Calculated properties

* tetragonal CaIn2Te4 (I4/m): mBEEF reciprocal of the direction-averaged inverse hole effective mass 0.614 m0
* Ba3CaP4As4 (Cm): MACE-MPA-0 (machine-learned potential) (remark: doubtful: it relaxed to a cell whose proportions differ from the given one's by over 8%) ΔE_f -0.70 eV/atom